1. Ca2 Li3 N4 P1 (C2/m, #12): HSEsol calculated Eg 3.14 eV